Q: What does r²SCAN give for an O atom (bonded to 1 In, 1 Ga and 1 Zn; 2.95 Å from the defect) at interstitial H (charge -1; as H on metal; nearest metals Zn at 1.7 Å, In at 2.1 Å, Zn at 2.9 Å, In at 2.9 Å and Ga at 3.3 Å) in amorphous InGaZnO4 of low density (4.75 g/cm³) (remark: such values missed their lab check; a learned potential made the glass; usually not the lowest form at this charge)?
A: The quadrupole coupling C_Q of ¹⁷O is 4.58 MHz and the field-gradient asymmetry η is 0.36.

Task: estimate the transition-state theory on HSE06-D3(BJ)//r²SCAN+rVV10 result for tricarbonyl(trimethylenemethane)ruthenium adsorbed on a full inhibitor layer of CF3COOH (bound by CF3COOH + OH* → C2O2F3* + H2O; 3.4 per nm²), less one molecule per cell, on amorphous SiO₂ with 4.1×10¹⁴ OH/cm² (1.45 nm² cell, gas at 10 Pa) (remark: not checked against measurements; one patch of a glass that a learned potential made; the slab has a lower form; with estimated vibrations).
Answer: log10 of the equilibrium fractional coverage by the intact molecule, ignoring reactions (250 °C) -8.7